- amorphous In-Ga-Zn oxide (In:Ga:Zn = 1:4:1), O atom (neighbours Ga at 1.85 Å (which has 4 O), Ga at 1.88 Å (4 O), Ga at 1.89 Å (4 O); 2.5 Å from the defect) at an O vacancy holding one H (charge +1; as H on metal; the missing O was bonded to 3 Ga; nearest metals Ga at 1.8 Å, Ga at 2.0 Å, Ga at 2.5 Å, Ga at 3.4 Å and In at 3.6 Å): HSE06 ΔSCF on r2SCAN geometries (remark: not checked against measurements; a learned potential made the glass; without the cell's charged background, about 0.2 eV higher per unit of positive charge) core-level O 1s binding-energy shift (relative to its element's mean in the defect-free film) 1.08 eV
- tetragonal ordered Ga₀.₅Al₀.₅Sb (P-4m2, No. 115), Ir dopant on an Al site (Ir(Al)), chemically ordered alloy: DD-RSH-CAM (remark: spin-orbit coupling matters here, and is left out; less sure for a partly filled d or f shell; a charge may not be stable) transition level above valence band (-1/-2) 1.05 eV, transition level below conduction band (-1/-2) 0.12 eV
- 4H-silicon carbide, P-Be pair (P(C)–Be(Si)), 4H polytype, charge 0, spin 1/2, on the hexagonal site of Si and the quasi-cubic site of C, about C1 symmetry, nucleus: C with 4 Si at 1.88 to 1.90 Å, 5.97 Å from the atom with the most spin: PBEsol on HSE06 geometries isotropic ¹³C hyperfine coupling a 8.25 MHz, axial ¹³C hyperfine coupling b (A∥ = a + 2b) 4.19 MHz, net spin on the atom (in its Voronoi cell) 0.040 electrons
- Ge(110) terminated with 1 ML H (one per top Ge atom) and carrying an extra 4.4 H/nm², 1.36 nm² supercell: r2SCAN+rVV10 (remark: a rebuilt layer, which a real surface needn't reach; from a provisional projection) mean H-Ge ICOHP (added H bonded to 1 Ge) -6.04 eV, mean H-Ge bond order ICOBI (added H bonded to 1 Ge) 0.94
- gaseous Ru(cod)(CO)2, name: dicarbonyl(1,5-cyclooctadiene)ruthenium: binary-encounter-Bethe (BEB) theory on G0W0 levels//ωB97X-D3(BJ) (remark: not checked against measurements) peak total electron-impact ionization cross section 35.0 Å², electron energy at the peak of the ionization cross section 74 eV
- wurtzite-structure ZnO with 8.33% of its cation sites occupied by Ca, (0001) layer under equibiaxial strain of 0%, one Zn₄₄Ca₄O₄₈ special quasi-random cell, domain-wall-free polarity inversion through the h-BN-like layered structure: GGA-PBEsol (remark: not checked against measurements) switching barrier 217.2 meV per formula unit, energy of the reversed state relative to the start, with the dopants left in place 0.0 meV per formula unit, spontaneous polarization (half the charge switched along c) 81.4 μC/cm²
- HfZrO4 (Pc), Y on Hf's site next to Y on Zr's site, an ordered alloy, in its lowest form at each charge: HSE (remark: not checked against measurements) change in formation energy at a hydrostatic volume change of -1.5% (charge 0) 362 meV, change in formation energy at a hydrostatic volume change of +1.5% (charge 0) -348 meV, change in formation energy at -2% biaxial strain in the (001) plane (charge 0) 539 meV, change in formation energy at +2% biaxial strain in the (001) plane (charge 0) -491 meV, change in formation energy at -1% strain under uniaxial stress along [100] (charge 0) 19 meV, change in formation energy at +1% strain under uniaxial stress along [100] (charge 0) -15 meV
- step in which adsorbed Si₂H₆ and adsorbed Cl react to give adsorbed SiH₃SiH₂ and adsorbed HCl on Si/Ti-terminated Ti₅Si₃(0001): harmonic transition-state theory on r2SCAN+rVV10//rev-vdW-DF2 (remark: the same calculation in rev-vdW-DF2 missed its lab check on barriers; run without spin, with rev-vdW-DF2's change with spin added; the program warned about an electronic state; a much lower path may exist) log10 of the forward rate constant in s⁻¹ (200 °C, per site at unit coverages) -22.2, log10 of the forward rate constant in s⁻¹ (300 °C, per site at unit coverages) -15.9, log10 of the forward rate constant in s⁻¹ (400 °C, per site at unit coverages) -11.5, log10 of the backward rate constant in s⁻¹ (300 °C, per site at unit coverages) 4.4
- reaction Ni(CH2CHCH2)(Cp)* → Ni(Cp)* + CH2CHCH2* on Si-terminated NiSi2(111) precovered with 7.8 Cl per nm², supercell area of 1.15 nm²: r2SCAN+rVV10//rev-vdW-DF2 (remark: the same calculation in rev-vdW-DF2 missed its lab check on clean surfaces' barriers; the surface itself rearranges; the layer rearranges into a higher form than its reference, and a lower one may exist) activation barrier from the adsorbed reactant 1.56 eV, energy of the transition state relative to the gas-phase reactant 0.82 eV
- the gas-phase protolysis Pt(CH3)I(CO)2 + HI → PtI2(CO)2 + CH4: PW6B95-D3(BJ)//ωB97X-D3(BJ) (remark: the same calculation in ωB97M-V missed its lab check on transition metals' reaction enthalpies) reaction enthalpy at 298 K -128.9 kJ/mol
- H loss from cyclo[CH(O)CH₂CH₂CHCHCH₂CH₂CH]* to the surface, giving cyclo[C(O)CH₂CH₂CHCHCH₂CH₂CH]* + H*, on Pt(111): optB88-vdW//rev-vdW-DF2 (remark: not checked against measurements) reaction energy (each species adsorbed separately) -0.83 eV
- a-InGaZnO (In:Ga:Zn = 3:1:1), O atom (bonded to 3 In; to 3 In and 1 Ga without the defect; 2.58 Å from the defect) at an O vacancy (charge +2; the missing O was bonded to 4 In; nearest metals In at 2.2 Å, In at 2.6 Å, In at 2.7 Å, In at 3.1 Å and In at 3.6 Å): LAK on r2SCAN geometries (remark: such values missed their lab check; a learned potential made the glass) quadrupole coupling C_Q of ¹⁷O 4.97 MHz
- gas-phase dissociative electron attachment e⁻ + LaCl2(OEt) → LaCl2 + OEt⁻: ωB97M-V//ωB97X-D3(BJ) (remark: not checked against measurements) thermochemical threshold energy at 0 K 3.47 eV
- a-InGaZnO (In:Ga:Zn = 2:1:3), O atom (neighbours Zn at 1.96 Å (which has 3 O), Zn at 2.01 Å (4 O), In at 2.21 Å (5 O), In at 2.23 Å (5 O); 3.14 Å from the defect) at an O vacancy with one H 3.5 Å away (charge 0; as H on metal; the missing O was bonded to 1 Ga and 3 Zn; the metals nearest to the vacant site are Zn at 1.6 Å, Zn at 2.0 Å, Zn at 2.0 Å, Zn at 2.2 Å and Zn at 3.2 Å): LAK on r2SCAN geometries (remark: not checked against measurements; a learned potential made the glass; this form is never the stable one in HSE06) isotropic ¹⁷O hyperfine coupling -44.9 MHz, principal ¹⁷O hyperfine value (smallest in size) -35.8 MHz, principal ¹⁷O hyperfine value (middle in size) -36.2 MHz, principal ¹⁷O hyperfine value (largest in size) -62.6 MHz
- an extra Pt atom in hydrogenated amorphous silicon nitride (SiN:H) with 20% H, charge +3, Fermi level at mid-gap, mean over cells' lowest sites: HSE06 on r2SCAN geometries (remark: not checked against measurements; the glass is a bond-switching model; charge or spin leaves the guest in some cells; the guest binds to a flaw of the glass in some cells) solution energy (against a free Pt atom) 0.87 eV
- a-InGaZnO (In:Ga:Zn = 2:3:1), O atom (bonded to 1 In, 2 Ga and 1 Zn; 3.98 Å from the defect) at an O vacancy (charge +2; the missing O was bonded to 4 In; nearest metals In at 2.0 Å, In at 2.3 Å, In at 2.3 Å, In at 2.4 Å and Ga at 3.8 Å): r²SCAN (remark: not checked against measurements; a learned potential made the glass; includes a lasting rearrangement of the glass; without the cell's charged background, about 0.2 eV higher per unit of positive charge; with the core hole its sign may differ) initial-state O 1s binding-energy shift (relative to its element's mean in the defect-free film) 1.19 eV, initial-state O 1s binding-energy shift (relative to the same atom without the defect) 0.18 eV
- vacant N site near the boundary between HfO₂ and GaN(0001), 0.9 Å inside GaN from its N-polar (000-1) interface with HfO₂ (interface 2), bonded to 3 Ga and 1 Hf: r²SCAN (remark: one site in one model; shallow levels aren't counted; the defect moves or rebonds away from this site; includes a wider rearrangement of the stack) stable charge with the Fermi level at the VBM of GaN 3 e, stable charge with the Fermi level at the CBM of GaN -1 e
- hexagonal TaN (tantalum nitride) (P-62m, No. 189), I interstitial migration, I on the N site with that atom kicked out in the ground state, along the fastest diffusion direction, [001], at 1 bar I2, assuming a dilute solution and no compound formation: r2SCAN + harmonic transition-state theory (remark: not checked against measurements; the small cell strains the interstitial, raising its energy; the small cell strains the saddle, raising its energy; one saddle of the network is mostly a move of host atoms, with an assumed prefactor; a lower path may have been missed) log10 of the permeability in atoms/(m s) (100 °C) -210.6, log10 of the permeability in atoms/(m s) (400 °C) -109.3, log10 of the permeability in atoms/(m s) (800 °C) -62.3
- indium zinc oxide (amorphous, 5 In per 1 Zn), Zn atom (bonded to 3 O; to 4 O without the defect; 1.59 Å from the defect) (the higher in coupling of 2 such) at an O vacancy (charge 0; the missing O was bonded to 1 In and 2 Zn; nearest metals Zn at 1.6 Å, Zn at 1.6 Å, In at 1.8 Å, In at 3.1 Å and In at 3.6 Å): LAK on r2SCAN geometries (remark: such values missed their lab check; a learned potential made the glass) quadrupole coupling C_Q of ⁶⁷Zn 30.7 MHz
- gallium zinc oxide (amorphous, 5 Ga per 1 Zn), O atom (bonded to 3 Ga at 1.85 to 1.96 Å), sample 3, generated by quenching, no defect introduced: r²SCAN (remark: such values missed their lab check; a learned potential made the glass) quadrupole coupling C_Q of ¹⁷O 6.17 MHz, field-gradient asymmetry η 0.16
- near-interface V_O–F defect in the m-HfO₂(001)/a-SiO₂ stack, 1.5 Å from interface 1, on the monoclinic HfO₂ side: HSE (remark: one site in one model) net spin moment (charge state 0) 1 μB, length of the F atom's shortest bond, to Hf (charge state 0) 2.192 Å, intrinsic atomic orbital (IAO) charge of the F atom (charge state 0) -0.51 e, largest Hirshfeld spin of one atom, on Hf (charge state 0) 0.50 μB
- HfO₂:Ca,W (3.12 and 3.12 cat%, respectively) in the monoclinic P21/c phase, stress-free, Hf₃₀CaWO₆₄ SQS supercell, one configuration: GGA-PBEsol (remark: not checked against measurements) mean optical permittivity 5.02
- indium zinc oxide (amorphous, 2 In per 1 Zn), O atom (bonded to 3 In and 1 Zn; 3.44 Å from the defect) at interstitial H (charge -1; as H on metal; nearest metals In at 1.9 Å, In at 2.0 Å, In at 2.2 Å, In at 3.0 Å and Zn at 3.3 Å): HSE06 on r2SCAN geometries (remark: such values missed their lab check; a learned potential made the glass; usually not the lowest form at this charge; includes a lasting rearrangement of the glass) quadrupole coupling C_Q of ¹⁷O 3.02 MHz
- unmodified NiAl (110) surface, ordered monolayer of the thiol C2H6S (R-SH → RS* + ½ H2, R = ethyl), areal density 4.33 nm⁻², 1-molecule supercell: rev-vdW-DF2 (remark: not checked against measurements) reaction energy per molecule (from the uncoated surface and the gas, negative if favourable) -1.23 eV, reaction energy per area (from the uncoated surface and the gas, negative if favourable) -5.3 eV/nm², work function of the uncoated surface 4.90 eV
- exchange reaction CuI(g) + SiCl₄(g) → CuCl(g) + SiCl₃I(g): transition-state theory with Eckart tunneling on ωB97M-V//ωB97X-D3(BJ) (remark: not checked against measurements) log10 of the rate constant in cm³ molecule⁻¹ s⁻¹ (100 °C, high-pressure limit) -22.2, log10 of the rate constant in cm³ molecule⁻¹ s⁻¹ (200 °C, high-pressure limit) -20.4, log10 of the rate constant in cm³ molecule⁻¹ s⁻¹ (300 °C, high-pressure limit) -19.2, log10 of the rate constant in cm³ molecule⁻¹ s⁻¹ (400 °C, high-pressure limit) -18.3
- OH⁻-induced cleavage of the Si-C bond of Si(OH)₃-CF₃ in water (cluster model of an as-deposited or plasma-treated low-k film), microsolvated by 3 extra waters, 1 mol/L etchant, associative route: r2SCAN-D4/SMD//B3LYP-D4 (remark: this method missed its lab check) Gibbs energy barrier at 25 °C (largest rise from the reactants or any minimum reached first) 48.0 kJ/mol, log10 of the Eyring rate per bond in s⁻¹ (25 °C, 1 mol/L of etchant) 4.4
- orthorhombic lead zirconate, S dopant on an O site (S(O)), 4f site, 2 × Zr at mean 2.05 Å: r2SCAN with HSE06 band edges (remark: an unsure finite-size correction; a lower state may be missing; the host's gap is unsure) transition level above valence band (+6/0) 1.03 eV, transition level below conduction band (+6/0) 2.82 eV
- cubic CaF₂ (calcium fluoride) (Fm-3m, No. 225), Ca vacancy (V(Ca)), total magnetic moment 1 μB for q = +1 and 0 μB for q = 0: HISS (remark: one vibration describes it poorly; from an extrapolated curve; such barriers missed their lab check, and real ones can be far lower) classical capture barrier from the configuration-coordinate curves (hole capture at charge 0) 0.07 eV, Marcus capture barrier (hole capture at charge 0) 0.16 eV
- Au(100) surface carrying 17.8 adsorbed chlorine atoms per nm², with no termination before adsorption, removal of one surface atom as AuCl2(g), 1.34 nm² supercell: r2SCAN+rVV10 (remark: not checked against measurements; a lower structure may exist; a rebuilt layer, which a real surface needn't reach; an upper bound) removal energy (at the easiest site found, with any ligands taken from the surface) 1.76 eV
- bare W(110), one impact of a neutral 50 eV Ar atom, incident along the normal, aimed at a point 0.1 Å from the middle of the widest gap between the top atoms, on a line that passes 1.57 Å from W at the top and 1.73 Å from W at the top, slab at 0 K, depths below the host's highest atom, negative above it: r2SCAN molecular dynamics (remark: one trajectory, not a mean) distance from the projectile to its nearest atom (at 141.6 fs) 4.66 Å
- a-InGaZnO (In:Ga:Zn = 1:2:1), O atom (bonded to 1 In, 1 Ga and 2 Zn; to 1 In, 1 Ga and 1 Zn without the defect; 3.91 Å from the defect) at an O vacancy holding two H (charge 0; as two H on metals; the missing O was bonded to 2 Ga and 1 Zn; nearest metals Ga at 1.7 Å, Zn at 2.6 Å, Ga at 2.6 Å, Ga at 3.1 Å and Ga at 3.1 Å): LAK on r2SCAN geometries (remark: such values missed their lab check; a learned potential made the glass; includes a lasting rearrangement of the glass) quadrupole coupling C_Q of ¹⁷O 4.26 MHz
- a-InGaZnO (In:Ga:Zn = 3:2:1), Ga atom (with a share of the trapped electrons; neighbours O at 1.92, 1.94 and 1.96 Å; nearest metal In at 2.70 Å; 2.84 Å from the defect) at an O vacancy holding one H (charge -1; as H on metal; the missing O was bonded to 1 In and 2 Ga; nearest metals Ga at 1.8 Å, In at 2.4 Å, Ga at 2.8 Å, In at 3.4 Å and Ga at 3.5 Å): r²SCAN (remark: not checked against measurements; a learned potential made the glass; it may ionize in a larger cell; metals trap two of the electrons, and in HSE06 such forms are almost never as stable as charge +1; without the cell's charged background, about 0.2 eV higher per unit of positive charge; with the core hole its sign may differ) initial-state Ga 1s binding-energy shift (relative to its element's mean in the defect-free film) 0.00 eV, initial-state Ga 1s binding-energy shift (relative to the same atom without the defect) -0.04 eV